First-principles data

r²SCAN on r²SCAN+rVV10 geometries predicts that the adsorbed product of the step O-H* + O-SiH(NMe2)2* → (O)2SiH(NMe2)* + HNMe2 (earlier: SiH(NMe2)3 binds at O-H and loses NMe2 as HNMe2) on amorphous SiO2 with 4.1 OH groups/nm² (at a coverage of 0.69/nm²) (remark: one small patch, and a learned potential made the glass; the surface is metastable, as it has a lower form; the product may have lower forms) has a vacuum level (VL) shift due to the adsorbate, referenced to the adsorbate-free surface of -0.29 eV.